Computed values

| compound | system | theory | remark | energy of the pre-reaction complex relative to the gas-phase molecule and the bare glass [eV] |
|---|---|---|---|---|
| amorphous GeS2 | reaction Ge-S + H2S → Ge-SH + H-S of one molecule with one Ge-S bond, at one 2.15 Å bond picked for a low transition state, with the attacked Ge bonded to 3 S, and the leaving S to 2 Ge at an angle of 105° to the bond | PBE0-D3(BJ) on r2SCAN+rVV10 geometries | not checked against measurements; a learned potential made the glass | -1.22 |
| silicon-rich amorphous SiN:H network in which H makes up 13% of the atoms (Si52N56H16 cell) | reaction Si-N + HCl → Si-Cl + H-N of one molecule with one Si-N bond, for one typical Si–N bond of length 1.75 Å, Si bound to 1 H and 3 N, departing N bound to 3 Si, Si–N–Si angles of 108° and 133° to this bond | PBE0-D3(BJ) on r2SCAN+rVV10 geometries | not checked against measurements; the glass is a bond-switching model | 0.99 |
| non-crystalline SrTiO3 | reaction Sr-O + NH3 → Sr-NH2 + H-O of one molecule with one Sr-O bond, one Sr–O bond (2.54 Å, chosen for a low saddle-point energy), Sr under attack 6-fold coordinated by O, leaving O shared by 1 Ti and 3 Sr at 98°, 109° and 133° to the bond | PBE0-D3(BJ) on r2SCAN+rVV10 geometries | not checked against measurements; a learned potential made the glass; other bonds change too; the search is unsure in glasses with a metal | -0.36 |
| amorphous WO3 | reaction W-O + NH3 → W-NH2 + H-O of one molecule with one W-O bond, at one 1.94 Å bond picked for a low transition state, with the attacked W bonded to 5 O, and the leaving O to 2 W at an angle of 105° to the bond | PBE0-D3(BJ) on r2SCAN+rVV10 geometries | not checked against measurements; a learned potential made the glass; other bonds change too; its cells are open ones, with large voids; the search is unsure in glasses with a metal; counted from a lower form of the glass | -1.78 |
| non-crystalline GeO2 | reaction Ge-O + NH3 → Ge-NH2 + H-O of one molecule with one Ge-O bond, single 1.77 Å bond picked for low TS energy, attacked Ge 4-fold coordinated by O, leaving O 2-fold coordinated by Ge, bond angle at that O 114° | r2SCAN+rVV10 | not checked against measurements; a learned potential made the glass | -0.76 |
| amorphous SiOₓ with x = 1.5 (modelled as Si44O66) | reaction Si-O + NH3 → Si-NH2 + H-O of one molecule with one Si-O bond, at one 1.62 Å bond picked as typical, with the attacked Si bonded to 3 O and 1 Si, and the leaving O to 2 Si at an angle of 150° to the bond | r2SCAN+rVV10 | not checked against measurements; the glass is a bond-switching model | -0.54 |
| non-crystalline Si4O5N2 | reaction Si-N + HBr → Si-Br + H-N of one molecule with one Si-N bond, one bond picked for low TS energy, r = 1.75 Å, attacked Si coordination: 2 O + 2 N, leaving N coordination: 3 Si (115°, 129° to the bond) | r2SCAN on r2SCAN+rVV10 geometries | not checked against measurements; a learned potential made the glass | -0.10 |
| amorphous Hf2Si2O5N2 | reaction Hf-O + H2 → Hf-H + H-O of one molecule with one Hf-O bond, at one 2.11 Å bond picked for a low product, with the attacked Hf bonded to 4 O and 2 N, and the leaving O to 3 Hf at angles of 91° and 122° to the bond | rev-vdW-DF2 on r2SCAN+rVV10 geometries | not checked against measurements; a learned potential made the glass; the search is unsure in glasses with a metal | 0.91 |
| non-crystalline Zr2Al2O7 | reaction Al-O + H2 → Al-H + H-O of one molecule with one Al-O bond, local environment of one typical 1.83 Å bond: 5 O around the attacked Al, 2 Al and 1 Zr around the leaving O, whose remaining bonds make 105° and 152° with that bond | r2SCAN+rVV10 | not checked against measurements; a learned potential made the glass; the search is unsure in glasses with a metal | 0.59 |
| non-crystalline SiOCN with 11 atom % H (represented by Si40O40N18C10H14) | reaction Si-O + H2S → Si-SH + H-O of one molecule with one Si-O bond, at a single typical bond 1.66 Å long, where the attacked Si has 2 Si–O, 1 Si–N and 1 Si–C bonds and the leaving O has 2 O–Si bonds 120° apart | r2SCAN+rVV10 | not checked against measurements; the glass is a bond-switching model | 0.01 |
| a-SiOₓ (x = 1.75, Si40O70 model) | reaction Si-O + HBr → Si-Br + H-O of one molecule with one Si-O bond, at one Si–O–Si linkage of 128°, 1.64 Å breaking bond selected for a low-energy final state, target Si bonded to 4 O, leaving O to 2 Si | rev-vdW-DF2 on r2SCAN+rVV10 geometries | not checked against measurements; the glass is a bond-switching model | 0.00 |
| non-crystalline Si2N2O | reaction Si-O + H2S → Si-SH + H-O of one molecule with one Si-O bond, at a typical Si–O–Si linkage of 114°, breaking bond 1.64 Å, target Si bonded to 1 O and 3 N, leaving O to 2 Si | r2SCAN+rVV10 | not checked against measurements; a learned potential made the glass; other bonds change too | 1.50 |
| non-crystalline Y2Si2O7 | reaction Si-O + HF → Si-F + H-O of one molecule with one Si-O bond, for one 1.57 Å Si–O bond chosen for a low-energy transition state, attacked Si bonded to 4 O, leaving O bonded to 1 Si and 2 Y at 125° and 140° to that bond | rev-vdW-DF2 on r2SCAN+rVV10 geometries | not checked against measurements; a learned potential made the glass; other bonds change too; the search is unsure in glasses with a metal | -0.09 |
| borosilicate glass with four B to 15 Si (modelled as Si30B8O72) | reaction Si-O + HCl → Si-Cl + H-O of one molecule with one Si-O bond, at one 1.61 Å bond picked as typical, with the attacked Si bonded to 4 O, and the leaving O to 2 Si at an angle of 144° to the bond | rev-vdW-DF2 on r2SCAN+rVV10 geometries | not checked against measurements; the glass is a bond-switching model | -0.39 |
| non-crystalline Nb2O5 | reaction Nb-O + H2S → Nb-SH + H-O of one molecule with one Nb-O bond, single typical site: bond length 2.01 Å, Nb under attack with 5 O neighbors, departing O with 2 Nb neighbors and a bond angle of 141° | r2SCAN+rVV10 | not checked against measurements; a learned potential made the glass; other bonds change too; the search is unsure in glasses with a metal | -0.06 |
| amorphous fluorinated silicon oxide (SiOF) with 7 at.% fluorine (simulation cell Si36F8O68) | reaction Si-O + HBr → Si-Br + H-O of one molecule with one Si-O bond, for a single 1.62 Å bond selected for its low transition-state energy, attacked Si coordinated by 1 F and 3 O, leaving O by 2 Si, Si–O–Si angle 133° | r2SCAN on r2SCAN+rVV10 geometries | not checked against measurements; the glass is a bond-switching model | -0.07 |
| amorphous ZnSnO3 | reaction Sn-O + H2O → Sn-OH + H-O of one molecule with one Sn-O bond, at one 2.29 Å bond picked for a low product, with the attacked Sn bonded to 6 O, and the leaving O to 2 Zn and 2 Sn at angles of 97°, 102° and 133° to the bond | r2SCAN+rVV10 | not checked against measurements; a learned potential made the glass; the search is unsure in glasses with a metal | -0.59 |
| non-crystalline La2Si2O7 | reaction La-O + H2S → La-SH + H-O of one molecule with one La-O bond, for a single typical 2.43 Å bond, target La 6-fold coordinated by O, leaving O attached to 1 Si and 2 La at 116° and 136° to the bond | rev-vdW-DF2 on r2SCAN+rVV10 geometries | not checked against measurements; a learned potential made the glass; other bonds change too; the search is unsure in glasses with a metal | 0.85 |
| non-crystalline Zn2SiO4 | reaction Zn-O + HF → Zn-F + H-O of one molecule with one Zn-O bond, for a single typical 1.95 Å bond, target Zn 4-fold coordinated by O, leaving O attached to 1 Si and 2 Zn at 109° and 135° to the bond | r2SCAN on r2SCAN+rVV10 geometries | not checked against measurements; a learned potential made the glass; the search is unsure in glasses with a metal | -0.21 |
| amorphous SiO2 with one OH group per six Si atoms (Si36O75H6 model) | reaction Si-O + HBr → Si-Br + H-O of one molecule with one Si-O bond, single 1.63 Å bond picked for low TS energy, attacked Si 4-fold coordinated by O, leaving O 2-fold coordinated by Si, bond angle at that O 136° | r2SCAN+rVV10 | not checked against measurements; the glass is a bond-switching model | -0.24 |